Simulation summary

* BaPd₇ClF₁₅ (Pm): r²SCAN0 ΔEf -1.89 eV/atom
* In15IrTaV15O64 (P1): DFT-r2SCAN ΔEf -2.22 eV/atom
* CsY₃Te₄ (R3m): r²SCAN+rVV10 ΔEf -1.61 eV/atom
* AgPH₂S (P4₁): DFT-r2SCAN ΔEf -0.09 eV/atom
* Hf3GeO8 (I-42m): DFT-r2SCAN ΔEf -3.30 eV/atom
* Sb8O11 (Cm): r²SCAN+rVV10 ΔEf -1.36 eV/atom
* Sr5O2(AsO4)2 (P21): DFT-HSE06 ΔEf -2.40 eV/atom
* Re₂Al (I4/mmm): DFT-r2SCAN ΔEf -0.31 eV/atom
* Sc₂Ni₃Ga (P6₃/mmc): DFT-PBEsol ΔEf -0.64 eV/atom
* AuScW₂N₄ (P6₃/mmc): DFT-r2SCAN ΔEf -0.80 eV/atom
* Ni₂₃Pt₁₉ (Cmmm): DFT-r2SCAN ΔEf -0.08 eV/atom
* Sr₃Zn₂As₂S₂ (R3̄m): r²SCAN+rVV10 ΔEf -1.56 eV/atom